r2SCAN+SOC gives LaLi5F8 (lanthanum lithium fluoride) (space group No. 119) a mean atomic volume of 11.0 Å^3/atom.
DFT-PBEsol gives Yb2BiTe (ytterbium bismuth telluride) (space group No. 166) (remark: doubtful) a mean atomic volume of 30.1 Å^3/atom.